Calculated properties

gaseous BH3(NCMe), name: (acetonitrile)trihydridoboron; binary-encounter-Bethe (BEB) theory on Hartree-Fock orbitals with an ωB97M-V threshold (remark: not checked against measurements); total electron ionization (EI) cross-section maximum: 9.23 Å²; position of the maximum in the electron ionisation cross-section: 72 eV
gaseous Nb(NEt2)3, name: tris(diethylamido)niobium; binary-encounter-Bethe (BEB) theory on Hartree-Fock orbitals with an ωB97M-V threshold (remark: not checked against measurements; Hartree-Fock's electronic state may differ from DFT's); total electron ionization (EI) cross-section maximum: 44.1 Å²; position of the maximum in the electron ionisation cross-section: 75 eV
gaseous GaHMe2, name: hydridodimethylgallium; binary-encounter-Bethe (BEB) theory on Hartree-Fock orbitals with an ωB97M-V threshold (remark: not checked against measurements); total electron ionization (EI) cross-section maximum: 9.51 Å²; position of the maximum in the electron ionisation cross-section: 72 eV
gaseous AlMe2(PH3), name: dimethyl(phosphine)aluminium; binary-encounter-Bethe (BEB) theory on Hartree-Fock orbitals with an ωB97M-V threshold (remark: not checked against measurements); total electron ionization (EI) cross-section maximum: 14.9 Å²; position of the maximum in the electron ionisation cross-section: 60 eV